[LDA] TaNbMo2As8 [#1]: cell volume per atom = 17.1 Å³/atom
[PBEsol] Al3InN4 [#215]: Voigt–Reuss–Hill shear modulus = 95.32 GPa, VRH Young's modulus = 243.8 GPa, alloy formation enthalpy from the F-43m parent compounds InN and AlN = 45.01 meV/atom, Poisson's ratio (Hill) = 0.279, HV (empirical estimate) = 14.39 GPa, polycrystalline longitudinal sound velocity = 8.317 km/s
[PBEsol] palladium (Pd) [#225], (110)-oriented surface, 9.8 Å thick film: density of states within about 0.2 eV of the Fermi energy = 2.384 states/eV per atom
[PBE] zincblende cadmium telluride, (110)-oriented surface, 11.5 Å thick film: E_surf = 0.25 J/m2
[PBE] indium(III) arsenide (InAs), film, in (110) orientation,, thickness: approx. 9 Å: E_vac − E_VBM = 4.78 eV
[PBEsol] SiGe [#44], (010)-oriented surface, d_slab = 6.5 Å, hydrogen termination: E_vac − E_VBM = 4.58 eV
[PBEsol] GeSi3 [R3m], neutral Si vacancy (next to 3 Ge and 1 Si), 28-atom cell (remark: doubtful): M_tot per cell = 0.220 μB, largest single-site spin moment (m_max) = 0.036 μB
[PBEsol] In2Ga3AsSb4 [#8]: calculated HOMO-LUMO gap = 0.000 eV
[PBEsol] ZnWO4 [P2/c], (001) surface, 9.8 Å film: electron affinity (EA) = 4.95 eV
[PBEsol] Ag2GaAlS4 [I-4], neutral Ag-on-S antisite, 32-atom cell, from the pure elements: formation energy E_f = 3.58 eV
[PBEsol] CsCl-type YRh, Ir atom occupying a Rh lattice site, dopant: Ir, 25%: length of lattice vector a = 3.383 Å, mean dopant-site bond length (CN = 8) = 2.929 Å, change in average atomic volume = 0.011 %
[PBEsol] ScAlN2 [#156]: length of lattice vector a = 3.328 Å, cell length c = 5.099 Å
[PBE+D3(BJ)] Hf2Ti2N4Br3Cl [Pm]: mean interatomic distance between chlorine and its 2 nearest neighbouring atoms = 2.576 Å, mean interatomic distance between bromine and its 2 nearest neighbouring atoms = 2.653 Å
[PBE] HfGeSi4N8 [#6] (remark: doubtful: it includes the strain energy of another functional's geometry): ΔEf = -0.87 eV per atom
[r2SCAN] Nb2SC MAX phase, (11-20)-oriented surface, 4.9 Å thick film: work function = 3.84 eV
[LDA] Ge2SbAuTe5 [#156], (11-20)-oriented surface, 6.4 Å thick film: density of states within about 0.2 eV of the Fermi energy = 0.357 states/eV per atom